Calculated properties

formula, symmetry, system, functional, remark, result
SSe2Sr3, #164, +1% uniaxial strain parallel to [1-100], r2SCAN, -, lowest optical phonon at the zone centre (negative if imaginary) 78.56 cm⁻¹
ordered Hf0.5Ti0.5Rh3, #123, -, r2SCAN, -, resistivity at 300 K 13.9 μΩ cm
B4TaZr, #191, -, RPA@r2SCAN, -, energy of formation -0.88 eV per atom
AgF2H, P63/mmc, -, QSGW+BSE, -, binding energy of the lowest direct exciton 1.732 eV; refractive index at 589 nm with excitons 1.441
OSc3Y, #221, P = 0.5 GPa, r2SCAN, -, density of states within about 0.2 eV of the Fermi level 1.614 states/eV per atom
Pt2Ta, #71, -, MS-PBEl, -, energy of formation -0.80 eV per atom
ScInW2N6, Pm, -2% biaxial strain in the (100) plane, r2SCAN, -, calculated smallest direct gap 1.861 eV
LiNbOsPb, #216, in the LiNbOsSn lattice, r2SCAN, -, mean distance to the nearest neighbour 2.741 Å; mean distance from the Pb site to its 8 nearest neighbours 2.741 Å
CaAgAsO4, I-4, -, HSE06, -, volume 18.2 Å³ per atom
Ba2MnO6Te, #225, "biaxial ε∥ = +0.75%, (001) plane", r2SCAN, not the ground state; without LO-TO splitting, top optical phonon 654 cm⁻¹
cuprous phosphate (Cu3PO4), #164, -, r2SCAN+D3(BJ), -, mean electron mass 0.82 electron masses
Ca2CdRh3, #166, -, PBEsol, without LO-TO splitting, top optical phonon 258 cm⁻¹